Relaxed structures from a DFT study of Sr on Hf's site next to Ta on Hf's site in HfO2 (P21/c)

They can include metastable forms and reference structures, such as a clean host or a free molecule. Learned potentials proposed many of the starting structures, and made any amorphous part.

A periodic cell (Hf46O96SrTa, net moment 1 μB), relaxed in r2SCAN:
144
Lattice="-4.2421 10.3633 -5.2226 4.2421 10.3633 5.2226 11.0983 -5.1817 -5.2226" pbc="T T T"
Hf 7.752 7.575 -8.928
O 6.149 6.519 -8.046
O 6.537 3.771 -7.878
O 6.691 9.12 -7.724
O 8.454 1.79 -6.993
O 3.369 6.916 -7.014
O 8.622 7.122 -7.022
Hf 5.057 2.792 -6.75
Hf 5.13 7.945 -6.732
Hf -0.011 7.993 -6.747
Hf 7.303 0.205 -6.308
Sr 7.411 5.274 -6.34
Hf 2.201 5.395 -6.317
Hf 2.212 10.562 -6.304
Hf 7.294 10.58 -6.314
O 9.062 -0.838 -6.052
O 9.112 9.523 -6.09
O 3.906 4.325 -6.046
O 9.545 4.349 -5.962
O -1.181 9.514 -6.03
O 3.941 9.492 -6.038
O 10.874 -3.844 -5.367
O 10.846 6.644 -5.364
O 5.728 1.271 -5.348
O 10.879 1.35 -5.333
O 0.617 6.518 -5.343
O 0.63 11.693 -5.323
O 5.736 11.693 -5.344
O 10.848 11.721 -5.329
O 5.64 6.588 -5.225
O 6.099 3.709 -5.052
O 1.124 9.022 -5.12
O 6.281 9.05 -5.117
O 8.047 0.855 -4.406
O 2.905 6.01 -4.397
O -2.187 11.217 -4.378
O 2.929 11.2 -4.394
O 8.059 11.227 -4.433
O 8.105 6.05 -4.182
Hf 9.76 -0.227 -4.128
Hf 4.674 4.969 -4.137
Hf 4.672 10.132 -4.143
Hf 9.771 10.147 -4.113
Hf -0.456 10.152 -4.136
Hf 9.77 15.326 -4.133
Hf 9.766 5.007 -3.989
Hf 11.998 2.345 -3.669
Hf 6.855 2.352 -3.69
Hf 6.859 7.538 -3.682
Hf 1.792 7.555 -3.723
Hf 12.004 7.586 -3.691
Hf 1.771 12.728 -3.709
Hf 6.859 12.736 -3.708
Hf 11.943 12.748 -3.72
O 8.592 -1.711 -3.424
O 8.605 3.432 -3.438
O 3.478 3.455 -3.404
O -1.655 8.642 -3.42
O 3.504 8.614 -3.437
O 8.602 8.652 -3.417
O -1.551 13.82 -3.426
O 3.484 13.802 -3.446
O 8.498 13.86 -3.424
O 5.295 1.251 -2.715
O 10.414 1.253 -2.715
O 0.214 6.413 -2.749
O 5.29 6.425 -2.67
O 10.461 6.464 -2.681
O 5.281 11.614 -2.729
O 10.413 11.565 -2.717
O 0.156 11.66 -2.707
O 5.299 16.805 -2.722
O 5.798 -1.252 -2.504
O 0.693 3.927 -2.499
O 5.802 3.924 -2.472
O 10.908 3.925 -2.463
O 0.696 9.11 -2.527
O 5.787 9.11 -2.501
O 10.929 9.095 -2.497
O 0.665 14.281 -2.459
O 5.773 14.29 -2.501
O 2.498 1.739 -1.782
O 7.604 1.732 -1.769
O 12.736 1.721 -1.804
O 2.482 6.926 -1.786
O 12.753 6.911 -1.796
O 2.487 12.102 -1.803
O 7.589 12.074 -1.811
O 2.489 17.305 -1.778
O 7.573 6.973 -1.716
Hf -0.837 7.858 -1.623
Hf -0.873 2.805 -1.526
Hf 4.232 2.808 -1.521
Hf 9.321 2.809 -1.51
Hf 4.218 7.993 -1.518
Hf 9.322 7.999 -1.508
Ta -0.886 13.23 -1.531
Hf 4.226 13.163 -1.535
Hf 1.326 0.218 -1.097
Hf 1.357 5.378 -1.083
Hf 6.434 5.409 -1.079
Hf 11.564 5.413 -1.061
Hf 1.298 10.61 -1.107
Hf 6.426 10.573 -1.089
Hf 1.339 15.786 -1.069
O 3.069 4.33 -0.805
O 8.172 4.35 -0.833
O 13.274 4.313 -0.809
O 3.029 9.52 -0.832
O 8.161 9.515 -0.808
O 3.052 14.69 -0.833
O 4.857 6.532 -0.091
O 9.969 6.518 -0.101
O 4.857 11.695 -0.12
O 10.452 3.844 0.114
O 0.263 3.852 0.116
O 5.367 3.85 0.132
O 5.343 9.033 0.107
O 10.479 9.018 0.105
O 0.239 14.239 0.102
O 5.357 14.196 0.102
O 0.265 19.404 0.067
O 0.319 9.098 0.165
O 2.069 6.029 0.829
O 12.284 6.054 0.813
O 2.034 11.229 0.803
O 7.17 11.222 0.818
O 2.063 16.388 0.833
O 7.152 6.022 0.851
Hf 3.82 4.992 1.09
Hf 8.898 4.974 1.092
Hf 3.773 10.163 1.071
Hf 8.902 10.151 1.083
Hf 3.8 15.315 1.062
Hf 6.007 7.569 1.525
Hf 11.121 7.562 1.533
Hf 6.015 12.741 1.525
O 2.599 8.642 1.789
O 7.73 8.63 1.793
O 2.634 13.808 1.782
O 4.44 6.441 2.513
O 4.435 11.623 2.482
O 4.916 9.118 2.703
Hf 3.361 8.004 3.694

A periodic cell (Hf46O96SrTa, charge -1), relaxed in r2SCAN:
144
Lattice="-4.2421 10.3633 -5.2226 4.2421 10.3633 5.2226 11.0983 -5.1817 -5.2226" pbc="T T T"
Hf 7.756 7.579 -8.91
O 6.07 6.534 -8.075
O 6.52 3.769 -7.89
O 6.654 9.153 -7.734
O 8.466 1.764 -7
O 3.355 6.927 -7.008
O 8.485 7.15 -7.045
Hf 5.052 2.791 -6.76
Hf -0.021 7.992 -6.742
Hf 5.123 7.962 -6.742
Sr 7.326 5.311 -6.36
Hf 7.304 0.208 -6.32
Hf 2.191 5.4 -6.316
Hf 2.205 10.573 -6.3
Hf 7.317 10.588 -6.311
O 3.907 4.342 -6.055
O 9.089 9.596 -6.074
O 9.039 -0.856 -6.038
O -1.185 9.504 -6.026
O 3.927 9.497 -6.035
O 9.316 4.309 -5.884
O 10.86 -3.849 -5.377
O 5.722 1.27 -5.35
O 10.865 1.341 -5.329
O 0.612 6.523 -5.339
O 10.833 6.499 -5.295
O 0.625 11.699 -5.329
O 5.722 11.702 -5.338
O 10.856 11.715 -5.321
O 5.634 6.609 -5.197
O 1.119 9.028 -5.101
O 6.27 9.057 -5.117
O 6.079 3.708 -5.05
O 8.047 0.88 -4.418
O 2.891 6.011 -4.389
O -2.193 11.213 -4.387
O 2.93 11.211 -4.401
O 8.037 11.225 -4.395
O 8.194 6.017 -4.171
Hf 9.764 -0.211 -4.126
Ta 9.751 4.94 -4.101
Hf 4.655 4.97 -4.133
Hf -0.464 10.147 -4.123
Hf 4.662 10.13 -4.146
Hf 9.766 10.14 -4.14
Hf 9.754 15.332 -4.146
Hf 6.832 2.346 -3.706
Hf 12.018 2.371 -3.691
Hf 6.856 7.547 -3.684
Hf 1.767 7.551 -3.701
Hf 11.989 7.555 -3.702
Hf 1.757 12.734 -3.695
Hf 6.846 12.735 -3.705
Hf 11.961 12.745 -3.702
O 8.615 3.474 -3.455
O -1.57 13.827 -3.497
O 8.561 -1.685 -3.416
O 3.477 3.446 -3.416
O 3.493 8.617 -3.429
O 8.601 8.625 -3.44
O -1.654 8.66 -3.384
O 3.492 13.792 -3.446
O 8.482 13.861 -3.43
O 5.295 1.253 -2.725
O 10.411 1.284 -2.724
O 0.201 6.422 -2.727
O 5.292 6.417 -2.669
O 10.432 6.399 -2.741
O 0.185 11.614 -2.709
O 5.277 11.598 -2.721
O 10.41 11.56 -2.717
O 5.295 16.802 -2.729
O 5.785 -1.248 -2.493
O 0.689 3.921 -2.497
O 5.803 3.922 -2.482
O 10.859 3.957 -2.526
O 0.686 9.098 -2.489
O 5.802 9.09 -2.513
O 10.913 9.074 -2.495
O 0.717 14.311 -2.51
O 5.769 14.29 -2.502
O 2.501 1.737 -1.786
O 7.608 1.738 -1.794
O 12.71 1.78 -1.772
O 2.486 6.931 -1.78
O 12.72 6.919 -1.795
O 2.483 12.101 -1.788
O 7.578 12.085 -1.798
O 2.492 17.286 -1.785
O 7.574 6.956 -1.743
Hf -0.886 2.808 -1.523
Hf 4.224 2.816 -1.519
Hf 9.332 2.8 -1.514
Hf -0.853 7.951 -1.521
Hf 4.221 7.984 -1.518
Hf 9.321 7.99 -1.524
Hf -0.891 13.188 -1.545
Hf 4.214 13.163 -1.526
Hf 1.323 0.222 -1.09
Hf 1.337 5.387 -1.084
Hf 6.431 5.398 -1.078
Hf 11.547 5.411 -1.085
Hf 1.315 10.571 -1.065
Hf 6.426 10.569 -1.091
Hf 1.326 15.765 -1.076
O 8.164 4.333 -0.833
O 13.266 4.33 -0.827
O 3.076 4.353 -0.837
O 3.069 9.522 -0.827
O 8.162 9.505 -0.822
O 3.056 14.691 -0.825
O 4.866 6.532 -0.091
O 9.957 6.514 -0.127
O 4.871 11.699 -0.118
O 5.367 3.846 0.111
O 10.457 3.842 0.092
O 0.245 3.863 0.109
O 5.367 9.027 0.104
O 10.468 9.014 0.109
O 0.257 14.211 0.118
O 5.356 14.202 0.108
O 0.259 19.403 0.068
O 0.383 9.05 0.2
O 2.071 6.04 0.823
O 7.16 6.02 0.841
O 12.256 6.052 0.801
O 2.087 11.245 0.813
O 7.17 11.214 0.816
O 2.069 16.396 0.826
Hf 3.814 4.98 1.09
Hf 8.894 4.966 1.084
Hf 8.898 10.141 1.081
Hf 3.797 10.154 1.082
Hf 3.789 15.323 1.082
Hf 6.002 7.56 1.531
Hf 11.118 7.564 1.531
Hf 6.009 12.74 1.524
O 2.649 8.632 1.802
O 7.731 8.621 1.79
O 2.622 13.812 1.792
O 4.427 6.45 2.518
O 4.437 11.623 2.486
O 4.946 9.119 2.709
Hf 3.367 8.003 3.702

A periodic cell (Hf46O96SrTa, charge -2, net moment 1 μB), relaxed in r2SCAN:
144
Lattice="-4.2421 10.3633 -5.2226 4.2421 10.3633 5.2226 11.0983 -5.1817 -5.2226" pbc="T T T"
Hf 7.758 7.574 -8.909
O 6.075 6.529 -8.072
O 6.523 3.774 -7.886
O 6.656 9.149 -7.737
O 8.491 7.147 -7.051
O 8.463 1.785 -6.981
O 3.349 6.926 -7.007
Hf 5.053 2.79 -6.757
Hf -0.019 7.992 -6.744
Hf 5.124 7.958 -6.74
Hf 7.307 0.214 -6.319
Sr 7.333 5.309 -6.337
Hf 2.189 5.398 -6.312
Hf 2.205 10.571 -6.3
Hf 7.314 10.588 -6.312
O 3.9 4.336 -6.055
O 9.087 9.592 -6.068
O 9.041 -0.857 -6.045
O 9.381 4.374 -5.952
O -1.182 9.51 -6.033
O 3.929 9.497 -6.04
O 10.86 -3.851 -5.377
O 5.723 1.268 -5.354
O 10.855 1.322 -5.329
O 0.608 6.523 -5.337
O 10.862 6.539 -5.312
O 0.626 11.696 -5.329
O 5.723 11.7 -5.341
O 10.859 11.724 -5.321
O 5.6 6.606 -5.21
O 1.12 9.023 -5.114
O 6.274 9.05 -5.123
O 6.07 3.702 -5.049
O 8.038 0.859 -4.407
O 2.885 6.001 -4.386
O -2.192 11.208 -4.387
O 2.928 11.2 -4.395
O 8.041 11.238 -4.403
O 8.141 6.043 -4.164
Hf 9.765 -0.216 -4.127
Ta 9.798 4.942 -4.136
Hf 4.659 4.972 -4.132
Hf -0.46 10.144 -4.125
Hf 4.673 10.124 -4.146
Hf 9.766 10.142 -4.133
Hf 9.753 15.332 -4.145
Hf 6.858 2.36 -3.694
Hf 12.001 2.377 -3.697
Hf 6.881 7.512 -3.691
Hf 11.976 7.542 -3.699
Hf 1.768 7.551 -3.704
Hf 1.76 12.729 -3.695
Hf 6.845 12.737 -3.71
Hf 11.965 12.752 -3.697
O -1.57 13.828 -3.502
O 8.565 -1.698 -3.423
O 3.474 3.446 -3.415
O 8.598 3.45 -3.434
O -1.641 8.645 -3.4
O 3.498 8.607 -3.441
O 8.595 8.66 -3.417
O 3.493 13.79 -3.448
O 8.482 13.864 -3.428
O 5.295 1.254 -2.721
O 10.408 1.275 -2.724
O 0.204 6.419 -2.726
O 5.285 6.416 -2.666
O 10.407 6.44 -2.701
O 0.186 11.615 -2.716
O 5.278 11.608 -2.727
O 10.412 11.568 -2.717
O 5.29 16.803 -2.723
O 5.788 -1.248 -2.498
O 0.687 3.921 -2.497
O 5.792 3.923 -2.475
O 10.884 3.946 -2.514
O 0.701 9.101 -2.521
O 5.792 9.107 -2.507
O 10.924 9.086 -2.494
O 0.717 14.312 -2.507
O 5.768 14.293 -2.501
O 2.497 1.741 -1.781
O 7.6 1.738 -1.774
O 12.717 1.769 -1.778
O 2.485 6.935 -1.78
O 12.733 6.905 -1.801
O 2.487 12.105 -1.791
O 7.578 12.085 -1.801
O 2.489 17.292 -1.776
O 7.56 6.977 -1.715
Hf -0.887 2.805 -1.527
Hf 4.227 2.814 -1.52
Hf 9.325 2.811 -1.529
Hf -0.834 7.961 -1.515
Hf 4.229 7.989 -1.524
Hf 9.327 7.988 -1.524
Hf -0.888 13.192 -1.542
Hf 4.213 13.161 -1.528
Hf 1.323 0.22 -1.09
Hf 1.338 5.39 -1.083
Hf 6.432 5.404 -1.081
Hf 11.536 5.411 -1.094
Hf 1.31 10.568 -1.067
Hf 6.428 10.567 -1.093
Hf 1.322 15.766 -1.071
O 8.162 4.342 -0.825
O 13.266 4.329 -0.825
O 3.077 4.356 -0.84
O 3.092 9.539 -0.843
O 8.163 9.516 -0.814
O 3.057 14.696 -0.827
O 4.864 6.533 -0.09
O 9.953 6.513 -0.108
O 4.876 11.701 -0.119
O 5.365 3.844 0.114
O 10.454 3.845 0.094
O 0.248 3.856 0.106
O 0.457 8.995 0.121
O 5.374 9.025 0.11
O 10.471 9.011 0.107
O 0.258 14.226 0.125
O 5.352 14.201 0.109
O 0.262 19.406 0.071
O 2.068 6.04 0.821
O 12.257 6.051 0.799
O 2.09 11.237 0.811
O 7.171 11.215 0.823
O 2.065 16.391 0.837
O 7.152 6.014 0.853
Hf 3.812 4.983 1.089
Hf 8.893 4.968 1.087
Hf 8.904 10.147 1.079
Hf 3.794 10.151 1.076
Hf 3.785 15.319 1.086
Hf 6.003 7.56 1.532
Hf 11.117 7.561 1.53
Hf 6.009 12.739 1.524
O 2.649 8.629 1.799
O 7.734 8.619 1.79
O 2.622 13.803 1.787
O 4.428 6.448 2.518
O 4.44 11.62 2.484
O 4.946 9.117 2.712
Hf 3.36 8.004 3.7
